Calculated properties

formula, case, functional, remark, EB(Si 2p) − ⟨EB⟩(Si 2p inside defect-free 4H-SiC) [eV], "initial-state term of the Si 2p XPS chemical shift, measured from the mean peak position within the 4H-SiC of the defect-free model [eV]", "screening term in ΔEB(Si 2p), with the mean line inside the defect-free 4H-SiC taken as zero [eV]"
SiO₂/4H-SiC(112̄0), Si atom (bonded to 3 O at 1.62 to 1.64 Å and 1 Si at 2.52 Å; 1.4 Å from the defect's centre; 3.1 Å into the amorphous SiO2 from the interface) at an O vacancy (charge 0; 2.2 Å into the amorphous SiO2 from the interface) in a stack, PBEsol ΔSCF on HSE06 geometries, atoms' shifts narrowly missed their lab check; one small model of the interface; the frozen core made Si's shifts 12% too large in test molecules; includes this model's interface dipole, 1.70, 0.95, 0.75